Simulation summary

Calculations on P at the Se position (next to 3 Ga) in ordered In0.5Ga0.5Se [P63mc, hexagonal] (6.25% P-doped, under -1.5% (0001) epitaxial strain) with HSE06+D3(BJ) yield a calculated widest gap near the Fermi level of 1.087 eV and a calculated gap between filled and empty levels of 0.000 eV.